{"formula": "clean silicon (100) surface with p(2×2) dimer buckling", "case": "band of the umbrella of CH3 bonded to Si (3 modes per cell) at the reacting site after the step SiMe3(NMe2) → SiMe3* + NMe2*, 1.2 nm² cell", "xc": "DFT-PBEsol", "remark": "not checked against measurements; the product may have lower forms; rough, from few k-points", "infrared intensity per cell, sum of the two in-plane polarizations [km/mol]": 82}
{"formula": "amorphous SiO2 surface carrying 4.1 × 10¹⁴ OH/cm²", "case": "band of the N-C stretch of CH2 bonded to C and N (mixed with the rock of CH3 bonded to C; C-C stretch of CH3 bonded to C; one mode per cell) at the reacting site after the step O-H* + Hf(NEtMe)4 → O-Hf(NEtMe)3* + HNEtMe, 1.5 nm² cell", "xc": "r2SCAN+rVV10", "remark": "not checked against measurements; one small patch, and a learned potential made the glass; the product may have lower forms", "IR intensity per cell with the field normal to the surface [km/mol]": 10}